| crystal | space group | theory | result |
|---|---|---|---|
| KCaFeBr5 | C2/c | r2SCAN+U+rVV10 | effective mass of holes in the [10$\bar{1}$] direction 21 m0; hole effective mass along the b axis 27 m0; hole eff. mass (7° from [101]) 41 m0 |
| Li$_{2}$MoO$_{4}$ | R$\bar{3}$ | DFT (r2SCAN) | m$_{e}$* 38.00 m0 |
| Sr4Rh9Ga5 | R-3m | DFT (r2SCAN) | avg. Bader vol. (Sr) 17.4 Å3; avg. Bader vol. (Rh) 20.7 Å3; avg. Bader vol. (Ga) 14.0 Å3 |
| Au$_{5}$Ba$_{8}$F | I$\bar{4}$ | DFT (r2SCAN) | theoretical bandgap 0.00 eV |